Task: estimate the PBEsol result for a neutral Sb-on-In antisite (site 4 of 6) in In6Al2P7Sb (space group R3m) (48-atom cell).
Answer: computed energy gap between occupied and unoccupied states 0.185 eV

Q: What does r²SCAN give for a neutral Cu vacancy (V_Cu) in intermetallic TiRhCuSn (space group F-43m) (simulation box of 32 atoms)?
A: The computed energy gap between occupied and unoccupied states is 0.000 eV.

Task: estimate the HISS+SOC result for Pb2Sn4S3Se3 (space group P-3m1).
Answer: computed energy gap between occupied and unoccupied states 0.186 eV

Task: estimate the OFR2 result for neutral antisite Se on the S sublattice (Se_S) (site 2 of 3) in Pb7SnS4Se4 (space group P2/m) (simulation box of 32 atoms).
Answer: computed energy gap between occupied and unoccupied states 0.000 eV

Q: What does HSE06 give for P-site Sn (Sn_P) (site 3 of 3) in In7NP6 (space group Cm) (1 out of 12)?
A: The computed energy gap between occupied and unoccupied states is 0.000 eV.

Q: What does HSE06 give for Bi substituting for Sn (site 3 of 3) in Sn3Ge5Se3Te5 (space group Pm) (1 in 6)?
A: The computed energy gap between occupied and unoccupied states is 0.000 eV.

Q: What does LDA give for a neutral Sc vacancy (V_Sc) (site 2 of 2) in Sc2GeSe4 (space group R3m) (simulation box of 28 atoms)?
A: The computed energy gap between occupied and unoccupied states is 0.000 eV.

Task: estimate the PBEsol result for Si-site In (In_Si) in barium silicide BaSi2 (space group P4_332) (1 out of 16).
Answer: computed energy gap between occupied and unoccupied states 0.000 eV

Task: estimate the LDA result for Ga-site Ge (Ge_Ga) (site 2 of 2) in Ga3B4P7 (space group I-4m2) (16.7% Ge doping).
Answer: computed energy gap between occupied and unoccupied states 0.000 eV

Q: What does LDA give for Cd-site Zn (Zn_Cd) in ordered CdSnP0.5As1.5 (space group C2) (1 out of 8) (remark: doubtful: the k-points may have missed a band edge, or a crossing of bands)?
A: The computed energy gap between occupied and unoccupied states is 0.098 eV.

Q: What does LDA give for the silver tin selenide Ag2SnSe3 (space group Cm)?
A: The computed energy gap between occupied and unoccupied states is 0.036 eV.

Task: estimate the HSE06 result for the scandium titanium copper oxide Sc11Ti2Cu13O26 (space group P1) (long dopant–dopant distance).
Answer: computed energy gap between occupied and unoccupied states 2.306 eV, total magnetic moment per cell 2 μ_B and highest spin magnetic moment among all atomic sites 0.773 μ_B

Q: What does HSE06 give for Sn-site Fe (Fe_Sn) in tin sulfide SnS2 (space group Fd-3m) (25% Fe doping)?
A: The computed energy gap between occupied and unoccupied states is 0.697 eV, the total magnetic moment per cell is 2 μ_B and the highest spin magnetic moment among all atomic sites is 2.502 μ_B.

Q: What does r²SCAN give for neutral antisite Sb on the B sublattice (Sb_B) (next to 2 P and 2 Sb) in B4P2AsSb (space group P-4m2) (simulation box of 32 atoms)?
A: The computed energy gap between occupied and unoccupied states is 0.000 eV.

Task: estimate the HISS result for vanadium-site Nb (Nb_V) in magnesium vanadium oxide MgVO3 (space group Cmcm) (1 out of 8).
Answer: computed energy gap between occupied and unoccupied states 2.663 eV, total magnetic moment per cell 8 μ_B and highest spin magnetic moment among all atomic sites 0.817 μ_B

Q: What does PBEsol give for Rh-site Co (Co_Rh) in skutterudite RhAs3 (1 out of 8)?
A: The computed energy gap between occupied and unoccupied states is 0.000 eV.

Task: estimate the r²SCAN result for a neutral P vacancy (site 2 of 6) in In7P6Sb (space group R3m) (42-atom cell) (remark: doubtful: the moment doesn't fit the electron count, so bands are partly filled on this k-mesh).
Answer: computed energy gap between occupied and unoccupied states 0.000 eV

Task: estimate the TASK result for a neutral I vacancy (V_I) in ordered ZrI0.5Br2.5 (space group Amm2) (simulation box of 32 atoms).
Answer: computed energy gap between occupied and unoccupied states 0.000 eV

Q: What does r2SCAN0 give for O-site Cl (Cl_O) (6-fold site) in KNaGdTaO5 (space group P4/nmm) (1 out of 20)?
A: The computed energy gap between occupied and unoccupied states is 2.805 eV, the total magnetic moment per cell is 27 μ_B and the highest spin magnetic moment among all atomic sites is 6.972 μ_B.

Task: estimate the mBEEF result for Hg-site Ga (Ga_Hg) (site 6 of 7) in Hg7Se3Te4 (space group Cm) (1 out of 21).
Answer: computed energy gap between occupied and unoccupied states 0.000 eV

Task: estimate the DD-RSH-CAM result for a neutral O vacancy (V_O) (site 1 of 2) in ScAuOSe (space group P2_1) (simulation box of 32 atoms).
Answer: computed energy gap between occupied and unoccupied states 1.374 eV

Q: What does PBEsol give for a neutral Pb vacancy (V_Pb) in lead tin selenide PbSn3Se4 (space group Cmmm) (simulation box of 32 atoms)?
A: The computed energy gap between occupied and unoccupied states is 0.000 eV.

Task: estimate the PBEsol result for VOF2 (space group P1).
Answer: computed energy gap between occupied and unoccupied states 0.000 eV

Task: estimate the HSE06 result for O-site P (P_O) in KO2Cl (space group Cmcm) (6.25% P doping).
Answer: computed energy gap between occupied and unoccupied states 2.110 eV, total magnetic moment per cell 1 μ_B and highest spin magnetic moment among all atomic sites 0.317 μ_B

Task: estimate the r²SCAN result for neutral antisite Se on the S sublattice (Se_S) (site 1 of 3) in ordered PbSnS1.5Se0.5 (space group P4mm) (simulation box of 32 atoms).
Answer: computed energy gap between occupied and unoccupied states 0.236 eV

Task: estimate the HSE06 result for Au substituting for Ta in M-YTaO4 (space group C2/c) (1 in 4).
Answer: computed energy gap between occupied and unoccupied states 2.964 eV

Q: What does HISS give for B-site Ge (Ge_B) in SrB2PtO6 (space group R-3) (25% Ge doping)?
A: The computed energy gap between occupied and unoccupied states is 2.449 eV, the total magnetic moment per cell is 1 μ_B and the highest spin magnetic moment among all atomic sites is 0.176 μ_B.

Task: estimate the HSE06 result for a neutral C-on-N antisite in a sheet of CuC4N2H4Cl2 (26-atom cell).
Answer: computed energy gap between occupied and unoccupied states 2.536 eV, total magnetic moment per cell 1 μ_B and highest spin magnetic moment among all atomic sites 0.680 μ_B

Task: estimate the LDA (VWN) result for Ge-site Cd (Cd_Ge) in Ge2As2Te5 (space group P-3m1) (25% Cd doping).
Answer: computed energy gap between occupied and unoccupied states 0.187 eV

Task: estimate the HSE06 result for neutral interstitial H (H_i) in Th3P4-type Th3Sb4 (simulation box of 28 atoms).
Answer: computed energy gap between occupied and unoccupied states 0.000 eV

Task: estimate the PBEsol+D3(BJ) result for Te-site Bi (Bi_Te) (6-fold site) in a sheet of ordered As2S1.5Te1.5 (1 out of 6).
Answer: computed energy gap between occupied and unoccupied states 0.000 eV

Task: estimate the LDA result for Zn-site Sn (Sn_Zn) (site 4 of 7) in ordered Mg0.125Zn0.875O (space group R3m) (1 out of 21).
Answer: computed energy gap between occupied and unoccupied states 0.000 eV